{"compound": "Ag3Te3Y", "space_group": "R-3, rhombohedral", "method": "r²SCAN+rVV10", "calculated VBM–CBM gap [eV]": 1.38}
{"compound": "CoFe6Mn", "space_group": "P4/mmm, tetragonal", "method": "r2SCAN", "crystal density [g/cc]": 7.90, "signed distance to the hull of all other phases (positive above) [meV atom⁻¹]": 56, "cohesive energy Ec [eV per atom]": 4.51, "total DOS at the Fermi energy [per eV per atom]": 0.65}